[B3LYP-D4/C-PCM with 12 explicit outer waters] aqueous [Mn(C6H6O7)(H2O)3], octahedral, sextet, ligand bound by 1 alcohol OH and 2 carboxyl O, protonated at carboxyl O and coordinated alcohol O; ligand, in any protonation state: citrate: mean bond length from Mn to the ligand's carboxyl O = 2.157 Å, mean bond length from Mn to the ligand's alcohol OH = 2.264 Å, mean bond length from Mn to water = 2.220 Å, number of hydrogen bonds donated to the outer waters = 7, number of hydrogen bonds accepted from the outer waters = 6
[r2SCAN+rVV10] anatase TiO2(001) with a terminal hydroxyl coverage of 4.7 OH/nm², reaction O-H* + SiH(NMe2)3 → O-SiH(NMe2)2* + HNMe2 (first ligand exchange), 1.28 nm² cell (remark: the saddle covers only a later part of the step): H-N distance at the transition state (a bond that the reaction forms) = 1.02 Å, Si-O distance at the transition state (a bond that the reaction forms) = 1.97 Å, O-H distance at the transition state (a bond that the reaction breaks) = 2.10 Å, Si-N distance at the transition state (a bond that the reaction breaks) = 2.01 Å, lower bound on the transition state's imaginary frequency = 42 cm-1
[r2SCAN on HSE06 geometries] hexagonal lanthanum sesquioxide (space group P-3m1, #164), Zr_La–Y_La, charge 0, spin 1/2, about Cs symmetry, nucleus: O with 1 Zr at 2.06 Å and 3 La at 2.45 to 2.94 Å, 2.06 Å from the atom with the most spin (remark: this charge is never the stable one): quadrupole coupling eQVzz/h of ¹⁷O = 0.84 MHz, net spin on the atom (in its Voronoi cell) = 0.013 electrons
[RPBE + harmonic transition-state theory on rescaled r2SCAN geometries and vibrations] Ti2CN (space group I4_1/amd, #141), interstitial B (B_i) diffusion, in the slowest direction, along [001] (remark: not checked against measurements; most of the impurity would be trapped at vacancies, so a measured diffusivity would be lower): log10 of the diffusivity in m²/s (100 °C) = -22.8, log10 of the diffusivity in m²/s (400 °C) = -15.5, log10 of the diffusivity in m²/s (800 °C) = -12.2, activation energy of diffusion (Arrhenius slope at 400 °C) = 1.21 eV, log10 of the diffusion prefactor D0 in m²/s (400 °C) = -6.5
[PBE0-D3(BJ) on r2SCAN+rVV10 geometries] a-In2O3, reaction In-O + NH3 → In-NH2 + H-O of one molecule with one In-O bond, lowest found in a search over such bonds (remark: the same calculation in r2SCAN+rVV10 missed its lab check on reaction energies; a learned potential made the glass; the search is unsure in glasses with a metal): reaction energy (from the free gas and the empty glass, negative if favourable) = -0.28 eV
[r2SCAN+rVV10] clean 2×2-reconstructed AlN(0001) with aluminum adatoms, reaction AsH3(g) → AsH2* + H* (dissociative adsorption; AsH2 goes to the Al rest atom and H to the Al adatom) at an adatom and the nearest rest atom (bare Al and bare Al), 1.00 nm² cell (remark: not checked against measurements): adsorption energy before reaction (negative if bound) = -1.16 eV, reaction energy (from the separated reactants to the product, at the best site found) = -1.88 eV
[r2SCAN+rVV10] bare GaAs(110), band of the antisymmetric C-H stretch of CH3 bonded to N (the lower in wavenumber of 2 such; 2 modes per cell) at the reacting site after the step SiMe3(NMe2) → SiMe3* + NMe2*, 1.4 nm² cell (remark: the product may have lower forms): harmonic wavenumber of the band's lowest mode = 2948 cm-1, harmonic wavenumber of the band's highest mode = 2968 cm-1
[RPBE//r2SCAN+rVV10] CuBr(110), reaction Cu(NH3)* + Br* → Cu vacancy + CuBr(NH3)(g) at a top Cu atom (originally bonded to 3 Br), 1.78 nm² cell (remark: not checked against measurements; the whole slab distorted, so it may not be the real surface): desorption energy of the etch product = 0.40 eV